Calculated properties

According to ωB97M-V/SMD//B3LYP-D4, the aqueous cleavage of the Si-O bond of Si(CH2Cl)(OH)2-OSiH3 (a cluster model of a low-k film or a silane's monolayer) by water (helped by H3PO4) (3 further explicit waters, etchant at 1 mol/L, associative path) (remark: this method missed its lab check) has a Δ‡G at 25 °C (greatest increase from the reactants or any preceding local minimum) of 90.8 kJ/mol, a base-10 logarithm of the per-bond Eyring rate in s⁻¹ at 25 °C and an etchant concentration of 1 mol L⁻¹ of -3.1 and a log_10 of the second-order transition-state theory rate constant per bond in M⁻¹ s⁻¹ (25 °C, dilute limit) of -3.1.
At the r²SCAN+rVV10 level, a free-standing (111) film of 4 cation layers cut from brookite (Pbca) TiO2 (indexed on a 9.2 × 5.4 × 5.1 Å cell, bare) (remark: not checked against measurements) shows a specific surface energy (mean of both faces) of 1.22 J m⁻² and an absolute vacuum-level difference between the two surfaces of 0.00 eV.
According to r²SCAN with HSE06 band edges, nickel in an interstitial position in gallium monoarsenide (in the growth that favours it most, with chemical potentials relative to the elements of -0.27 eV for Ni) (remark: a lower state may be missing; the defect may not keep this charge in a larger cell; not checked against measurements) has a formation energy E$_{f}$ of the defect with charge +3 for a Fermi level at the top of the valence band of 2.45 eV and a formation energy E$_{f}$ of the defect with charge +2 for a Fermi level at the top of the valence band of 2.10 eV.
According to one-shot HSE06 on r²SCAN+rVV10 orbitals and geometries, a vacuum-separated Hf$_{0.5}$Zr$_{0.5}$O$_{2}$ (111) slab containing 5 cation planes and constructed from the non-centrosymmetric orthorhombic structure (space group Pca2_1) (polar axis c, Hf and Zr in alternate planes, in-plane lattice relaxed, with areas as cut, bare) (remark: not checked against measurements; the k-mesh can miss a band edge) has a bulk-referenced electron affinity (positive polarization face) of 1.20 eV and an electron affinity from the bulk CBM at the negative polar surface of 3.30 eV.
At the optB88-vdW//rev-vdW-DF2 level, the reaction HCHO* → CH2* + O* on Si-terminated ZrSi2(021) (axes c < a < b) (remark: the same calculation in rev-vdW-DF2 missed its lab check) shows an activation energy (E$_{a}$) relative to the adsorbed reactant state of 0.63 eV and a transition-state level on the energy profile, with the gas-phase reactant as zero of -1.29 eV.
At the r²SCAN+rVV10 level, the etch step *RhF2 + *F → RhF3(g) (the Rh is an adatom, and takes F from the terrace) on F-covered Rh(111) (4.0 F atoms per nm² on the terrace) (0.99 nm² cell) (remark: not checked against measurements; its electronic state is in doubt; r2SCAN+rVV10's magnetism here may be an artefact; the open-shell product is less sure) shows an overall activation energy with desorption included, taken as the largest climb from any state to a later one of 3.94 eV.
At the r²SCAN molecular dynamics level, the recoil ejection of HfF from the surface of amorphous HfO2 with 6.7 OH per nm², then modified (OH replaced by F: 0.8 per nm²) (kick along the outward normal to the group HfF as a whole, which has 6 Hf-O bonds to the surface and whose Hf lies 1.67 Å below the highest atom, 1.19 nm² cell at 0 K, one trajectory after a recoil of 15.4 eV) (remark: may be off, as the trajectory didn't conserve energy well; the fragment may still share charge with the slab where its flight was stopped; a learned potential made the glass) shows a largest displacement of any substrate atom when the HfF(OH)$_{4}$ fragment breaks free of the surface of 1.10 Å.
According to ωB97M-V/SMD//B3LYP-D4, the third intermediate in the aqueous cleavage of the Si-O bond of SiF3-OSiH3 (a cluster model of SiO2) by water (helped by F⁻) (3 further explicit waters, etchant at 1 mol/L, associative path; at this point: adduct) has a Wiberg index of the scissile Si–O bond to the leaving group of 0.47, a charge of the central Si in Knizia's intrinsic atomic orbital scheme of 1.95 e and an IAO atomic charge on the departing O atom of -0.97 e.